Computed values

mTASK predicts that monoclinic B6N5Sb in Cm has a density of states N(E) averaged over approximately E_F ± 0.4 eV of 0.088 states/eV per atom. r2SCAN+D3(BJ) gives trigonal Hf3Se7Te3Ti2 in P3m1 a density of states N(E) averaged over approximately E_F ± 0.4 eV of 0.300 states/eV per atom. HISS gives trigonal AuPd2Te6 in P-31m (ordered, space group P-31m, 67% unlike pairs) a density of states N(E) averaged over approximately E_F ± 0.4 eV of 0.410 states/eV per atom. DFT (PBEsol) predicts that trigonal Ge4Ni2Ru5 in P3m1 (in the Co5Ni2Ge4 lattice) has a density of states N(E) averaged over approximately E_F ± 0.4 eV of 0.634 states/eV per atom. DFT (r2SCAN) gives trigonal B5GaP6 in P3m1 (biaxial ε_∥ = +1.5%, (10-10) plane) a density of states N(E) averaged over approximately E_F ± 0.4 eV of 0.070 states/eV per atom, a strain-induced change in total energy of 6.312 meV atom⁻¹ and a direction-averaged in-plane stress σ_ip (positive for tension) of 5.357 GPa. DFT (r2SCAN) gives Hf5ZrSe8 in P1 (-1% uniaxial strain along [001]) a density of states N(E) averaged over approximately E_F ± 0.4 eV of 0.435 states/eV per atom, a strain-induced change in total energy of 0.711 meV atom⁻¹ and a σ (uniaxial, tension positive) of -1.085 GPa. DFT-LDA predicts that paramontroseite O2V (+2% axial strain along [001] at fixed cross-section) has a density of states N(E) averaged over approximately E_F ± 0.4 eV of 0.612 states/eV per atom, a spin polarisation near the Fermi level of 67.10 % and a largest on-site spin moment of 0.983 μB. DFT-LDA gives tetragonal B2Fe2Mg in I4/mmm a density of states N(E) averaged over approximately E_F ± 0.4 eV of 0.559 states/eV per atom, a largest on-site spin moment of 1.193 μB, a magnetocrystalline anisotropy energy (MAE, easy axis positive) of 0.087 meV atom⁻¹, a magnetocrystalline anisotropy energy per unit volume (positive values favor an easy axis) of 1.476 MJ/m³ and an orbital moment m_orb of the most strongly magnetic element of 0.039 μB.